Task: estimate the r2SCAN+rVV10 result for Rb2PdWS4 in Fddd, orthorhombic.
Answer: calculated bandgap 1.08 eV

Q: What does DFT (r2SCAN) give for BiHfSnO6 in P42nm?
A: The minimum Hf–O interatomic distance is 2.06 Å, the minimum Sn–O interatomic distance is 2.06 Å and the minimum Bi–O interatomic distance is 2.21 Å.

Q: What does r2SCAN+rVV10 give for In5Bi2 in C2/m, monoclinic?
A: The calculated density is 8.36 g/cc.

Q: What does DFT (r2SCAN) give for Sc3MgIn4 in I4/mmm, tetragonal (remark: metallic, and in good metals electrons carry most of the heat)?
A: The B/G ratio is 1.55, the longitudinal sound velocity is 4.65 km s⁻¹, the vt is 2.74 km s⁻¹, the average sound velocity is 3.03 km s⁻¹, the θD is 322 K and the κL,min is 0.71 W/(m·K).

Task: estimate the DFT (r2SCAN) result for HoAu3Al7 in R-3c, rhombohedral.
Answer: ε2^inter(0.5 eV) 20, ε2^inter(0.75 eV) 18, ε2^inter(1 eV) 24, ε2^inter(1.25 eV) 31, ε2^inter(1.5 eV) 29 and ε2^inter(2 eV) 33

Task: estimate the r2SCAN+rVV10 result for C18H20CuN4O6 in P-1.
Answer: formation energy -0.23 eV/atom

Q: What does DFT (r2SCAN) give for Y2NiSb2 in P6_3/mmc, hexagonal?
A: The reflection dip wavelength λ_dip is 740 nm and the R_min at the reflectivity dip is 37 %.

Q: What does r2SCAN+rVV10 give for KI2 in I4/mmm, tetragonal?
A: The hole effective mass in the ab plane is 3.8 m_0 and the hole eff. mass (c direction) is 0.28 m_0.

Q: What does r2SCAN+U give for FeCr3(PO4)6 in P1, triclinic?
A: The EFG Vzz (Fe) is 0.65 ×10²¹ V/m² and the EFG asymmetry parameter η at the Fe site is 0.47.

Q: What does DFT (r2SCAN) give for CmTa2O7 in C2/m, monoclinic?
A: The O 2p orbital occupancy per atom is 4.8 and the oxygen 2p band centre (filled states only, Fermi level at zero) is -2.73 eV.

Q: What does r2SCAN+rVV10 give for La3SnN in Pm-3m?
A: The ⟨q_Bader⟩(La) is 1.28 e, the ⟨q_Bader⟩(Sn) is -1.98 e and the ⟨q_Bader⟩(N) is -1.86 e.

Task: estimate the r2SCAN+rVV10 result for Cs3PbU3Se8 in R-3m, rhombohedral.
Answer: m(U) 2.25 μB